Crystal, Space group, Functional, Result
Cs4PbMnS4, I-4, GGA-PBE, magnetic moment 0.00 μB/atom
hexagonal MoI3 (molybdenum triiodide), "P63/mcm, no. 193", r2SCAN+U+rVV10, density 5.28 g/cm³
cubic Mn2VN4, "Fd-3m, no. 227", r²SCAN, formation energy -0.63 eV/atom
orthorhombic SrGe2 (strontium digermanide), "Cmmm, no. 65", r²SCAN, formation energy -0.49 eV/atom